DFT results

zb-Al₀.₆₇Sc₀.₃₃N:Ge with Ge on 12.5% of cation sites and compensating cation vacancies on 4.17%, zero pressure, one Al₂₄Sc₁₆Ge₆N₄₈ SQS / HSE06 on r²SCAN+rVV10 geometries (remark: not checked against measurements) / energy above the wurtzite phase: 102.2 meV per formula unit
layered hexagonal AlN alloyed with Lu (50% of the cation sublattice), flat layers imposed, zero pressure, one Al₂₄Lu₂₄N₄₈ SQS / r²SCAN+rVV10 (remark: not checked against measurements) / energy above the wurtzite phase: 109.5 meV per formula unit
Y-substituted Ga₀.₇₅Sc₀.₂₅N in the zinc blende structure, with an Y cation site fraction of 4.17%, zero pressure, one Ga₃₄Sc₁₂Y₂N₄₈ SQS / r²SCAN+rVV10 (remark: not checked against measurements) / energy above the wurtzite phase: 64.7 meV per formula unit
layered hexagonal AlN alloyed with Gd (33.3% of the cation sublattice), flat layers imposed, zero pressure, one Al₃₂Gd₁₆N₄₈ SQS / r²SCAN+rVV10 (remark: not checked against measurements) / energy above the wurtzite phase: 250.1 meV per formula unit
rock-salt GaN doped with 50 at.% Sc (cation basis), zero pressure, one Ga₂₄Sc₂₄N₄₈ SQS / DFT-LDA (remark: the same calculation in r2SCAN+rVV10 missed its lab check) / energy above the wurtzite phase: 32.8 meV per formula unit
layered hexagonal Al₀.₈₃Sc₀.₁₇N alloyed with Gd (16.7% of the cation sublattice), flat layers imposed, zero pressure, one Al₃₂Sc₈Gd₈N₄₈ SQS / r²SCAN+rVV10 (remark: not checked against measurements) / energy above the wurtzite phase: 175.1 meV per formula unit
zinc blende AlN with Y on 4.17% of the cation sites, stress-free, one quasi-random Al46Y2N48 cell / r²SCAN+rVV10 (remark: not checked against measurements) / energy above the wurtzite phase: 55.9 meV per formula unit
layered hexagonal GaN alloyed with Dy (33.3% of the cation sublattice), flat layers imposed, zero pressure, one Ga₃₂Dy₁₆N₄₈ SQS / HSE06 on r²SCAN+rVV10 geometries (remark: not checked against measurements) / energy above the wurtzite phase: 268.1 meV per formula unit
layered hexagonal ZnO alloyed with Cd (41.7% of the cation sublattice), flat layers imposed, zero pressure, one Zn₂₈Cd₂₀O₄₈ SQS / HSE06 on r²SCAN+rVV10 geometries (remark: not checked against measurements) / energy above the wurtzite phase: 103.9 meV per formula unit
magnesium and niobium co-doped GaN, hexagonal BN-like polymorph with planarity enforced, 25% and 12.5% of cation sites respectively, zero pressure, one Ga₃₀Mg₁₂Nb₆N₄₈ SQS / DFT-LDA (remark: not checked against measurements) / energy above the wurtzite phase: 189.5 meV per formula unit
La-substituted AlN (layered hexagonal, no buckling allowed, 16.7 cation% La in total, packed plane by plane into adjoining basal planes), fully relaxed Al₄₀La₈N₄₈ supercell / DFT-LDA (remark: not checked against measurements) / energy above the wurtzite phase: 344.4 meV per formula unit
lithium and titanium co-doped AlN, hexagonal BN-like polymorph with planarity enforced, 4.17% and 8.33% of cation sites respectively, zero pressure, one Al₄₂Ti₄Li₂N₄₈ SQS / r2SCAN meta-GGA (remark: not checked against measurements) / energy above the wurtzite phase: 148.1 meV per formula unit
magnesium and tantalum co-doped AlN, hexagonal BN-like polymorph with planarity enforced, 4.17% and 2.08% of cation sites respectively, zero pressure, one Al₄₅Mg₂TaN₄₈ SQS / DFT (PBEsol) (remark: not checked against measurements) / energy above the wurtzite phase: 152.9 meV per formula unit
layered hexagonal GaN with Ti donors on 12.5% of the cation sublattice and compensating metal-site vacancies on 4.17% of it, flat layers imposed, zero pressure, one Ga₄₀Ti₆N₄₈ SQS / r²SCAN+rVV10 (remark: not checked against measurements) / energy above the wurtzite phase: 333.9 meV per formula unit
hexagonal AlN (layered, sheets fixed flat) with an average Y cation-site occupancy of 8.33% and the dopants limited to every second layer perpendicular to c, fully relaxed Al₄₄Y₄N₄₈ supercell / HSE06 on r²SCAN+rVV10 geometries (remark: not checked against measurements) / energy above the wurtzite phase: 247.4 meV per formula unit
zinc blende Al0.67Sc0.33N with B on 16.7% of the cation sites, stress-free, one quasi-random Al24Sc16B8N48 cell / DFT-LDA (remark: not checked against measurements) / energy above the wurtzite phase: 128.4 meV per formula unit
layered hexagonal (held flat) AlN with Zr on 18.8% of the cation sites and compensating vacancies on 6.25% of the cation sites, stress-free, one quasi-random Al36Zr9N48 cell / DFT (PBEsol) (remark: not checked against measurements) / energy above the wurtzite phase: 70.8 meV per formula unit
zinc blende AlN with Lu on 41.7% of the cation sites, stress-free, one quasi-random Al28Lu20N48 cell / HSE06 on r²SCAN+rVV10 geometries (remark: not checked against measurements) / energy above the wurtzite phase: 107.8 meV per formula unit
Sc-substituted AlN in the zinc blende structure, with a Sc cation site fraction of 50%, zero pressure, one Al₂₄Sc₂₄N₄₈ SQS / r²SCAN+rVV10 (remark: not checked against measurements) / energy above the wurtzite phase: 167.9 meV per formula unit
Lu-substituted GaN in the zinc blende structure, with a Lu cation site fraction of 4.17%, zero pressure, one Ga₄₆Lu₂N₄₈ SQS / HSE06 on r²SCAN+rVV10 geometries (remark: not checked against measurements) / energy above the wurtzite phase: 24.3 meV per formula unit
rock-salt AlN co-doped with 4.17 at.% Zn and 2.08 at.% Ta (cation basis), zero pressure, one Al₄₅Zn₂TaN₄₈ SQS / DFT (PBEsol) (remark: the same calculation in r2SCAN+rVV10 missed its lab check) / energy above the wurtzite phase: 220.9 meV per formula unit
Ga-substituted AlN in the zinc blende structure, with a Ga cation site fraction of 50%, zero pressure, one Al₂₄Ga₂₄N₄₈ SQS / r²SCAN+rVV10 (remark: not checked against measurements) / energy above the wurtzite phase: 24.0 meV per formula unit
rock-salt ZnO doped with 66.7 at.% Mg (cation basis), zero pressure, one Mg₃₂Zn₁₆O₄₈ SQS / r²SCAN+rVV10 (remark: this method missed its lab check) / energy above the wurtzite phase: -124.1 meV per formula unit
rock-salt GaN co-doped with 25 at.% Mg and 25 at.% Hf (cation basis), zero pressure, one Ga₂₄Mg₁₂Hf₁₂N₄₈ SQS / r2SCAN meta-GGA (remark: the same calculation in r2SCAN+rVV10 missed its lab check) / energy above the wurtzite phase: 234.1 meV per formula unit